Simulation summary

Within LDA, Ca,Ta-codoped polar orthorhombic HfO2 (Pca2₁) with 6.25% Ca and 12.5% Ta on the cation sites (σ = 0, single SQS configuration, Hf26Ta4Ca2O64) (remark: not checked against measurements) is found to have a bulk modulus (Voigt–Reuss–Hill average) of 229 GPa and a shear modulus G (VRH) of 111 GPa.
Within HSE06, polar orthorhombic (Pca21) Hf0.5Zr0.5O2 with Al on 6.25% of the cation sites, Ti on 3.12% of the cation sites and compensating vacancies on 1.56% of the O sites (stress-free, one quasi-random Zr15Hf14Al2TiO63 cell) (remark: not checked against measurements; uncertain, as one strain is very soft) is found to have a bulk modulus (Voigt–Reuss–Hill average) of 184 GPa and a shear modulus G (VRH) of 83 GPa.